DFT results

compound & space group & case & theory & remark & result \\
\hline
Ti$_{6}$GaGe & P$\bar{6}$m2, no. 187 & (0001) face & the study of adsorption in HSE06 (starting from r²SCAN's structures) & on one of two sides that nearly tie & hydrogen adsorption energy calculated with the HSE06 hybrid functional -1.50 eV; sulfur adsorption energy calculated with the HSE06 hybrid functional -3.48 eV; HSE06 adsorption energy of H relative to that of S 1.98 eV \\
Ba$_{2}$V$_{2}$O$_{7}$ & P$\bar{1}$, no. 2 & (010) face & the study of adsorption in HSE06 (starting from r²SCAN's structures) & - & hydrogen adsorption energy calculated with the HSE06 hybrid functional -0.17 eV \\
CaPt$_{3}$ & Pm$\bar{3}$m, no. 221 & (111) face & the study of adsorption in HSE06 (starting from r²SCAN's structures) & - & hydrogen adsorption energy calculated with the HSE06 hybrid functional -0.944 eV; ΔE$_{ads}$(CO) at the HSE06 level -2.36 eV; HSE06 adsorption energy of H relative to that of CO 1.42 eV \\
AlSb & - & (110) face & the study of adsorption in HSE06 (starting from r²SCAN's structures) & - & hydrogen adsorption energy calculated with the HSE06 hybrid functional 0.52 eV \\
Ag$_{2}$HgGeSeS$_{3}$ & Cm, no. 8 & (010) face & the study of adsorption in HSE06 (starting from r²SCAN+rVV10's structures) & at this coverage & hydrogen adsorption energy calculated with the HSE06 hybrid functional 0.74 eV \\
LaMgNi2 & Pmma & (001) surface & the study of adsorption in HSE06 (starting from r²SCAN's structures) & - & hydrogen adsorption energy calculated with the HSE06 hybrid functional -0.74 eV; sulfur adsorption energy calculated with the HSE06 hybrid functional -2.687 eV; HSE06 adsorption energy of H relative to that of S 1.94 eV \\
ZnAlSbTe & Pmn21 & (010) surface, slab: large & the study of adsorption in HSE06 (starting from r²SCAN+rVV10's structures) & - & hydrogen adsorption energy calculated with the HSE06 hybrid functional 1.51 eV \\
anti-Ruddlesden-Popper Sr4Sb2O & I4/mmm & (001) surface & the study of adsorption in HSE06 (starting from r²SCAN+rVV10's structures) & at this coverage & hydrogen adsorption energy calculated with the HSE06 hybrid functional 1.27 eV \\
BaPbTi2O6 & Amm2 & (010) surface & the study of adsorption in HSE06 (starting from r²SCAN's structures) & - & hydrogen adsorption energy calculated with the HSE06 hybrid functional 0.32 eV \\
NaSi & C2/c, no. 15 & (100) face & the study of adsorption in HSE06 (starting from r²SCAN's structures) & - & hydrogen adsorption energy calculated with the HSE06 hybrid functional 0.56 eV \\
KCd$_{4}$As$_{3}$ & R$\bar{3}$m, no. 166 & (10$\bar{1}$4) face & the study of adsorption in HSE06 (starting from r²SCAN's structures) & at this coverage & hydrogen adsorption energy calculated with the HSE06 hybrid functional 0.59 eV; HSE06 adsorption energy of H relative to that of CO 0.65 eV \\
Ti$_{2}$MoIr & Fm$\bar{3}$m, no. 225 & (110) face & the study of adsorption in HSE06 (starting from r²SCAN's structures) & - & hydrogen adsorption energy calculated with the HSE06 hybrid functional -1.284 eV \\